interstitial O near the interface of amorphous ZrO2 on amorphous Al2O3 (4.9 Å into the amorphous Al2O3 from interface 1, bonded to 2 Al + 1 O at charge +2, bonded to 4 Al at charge -2) was studied in DFT-HSE06 (remark: one site in one model; this method missed its lab check; includes rebonding), where its charge transition level above the a-ZrO₂ VBM for +1 → 0, at the fixed geometry of the initial charge state equals 3.17 eV, its structural relaxation energy after vertical charging, q = +1 to q = 0 equals 2.12 eV and its mass-weighted atomic displacement on charge capture or emission, ΔQ (+1/0) equals 9.0 amu^½ Å.